Calculations on SiBr2* decomposition to SiBr* + Br* on the Si termination of C49-TiSi2(021) in the a < c < b cell setting with r2SCAN+rVV10//rev-vdW-DF2 (remark: not checked against measurements) yield a reaction energy relative to isolated adsorbed species, without coadsorbate interactions of -0.84 eV.
Calculations on the reaction Si-O + HF → Si-F + H-O of one molecule with one Si-O bond in amorphous organosilicate dielectric (SiCOH) containing one -CH3 group per silicon atom (simulated as Si22C22O33H66) (attack at the Si of one SiO3C1 unit, 1.63 Å bond taken as typical, leaving O shared by 2 Si with a bridging angle of 148°) with r2SCAN+rVV10 (remark: this method missed its lab check on reaction energies; the glass is a bond-switching model) yield a reaction energy ΔE referenced to the isolated molecule and the bare glass, negative if favorable of -0.35 eV.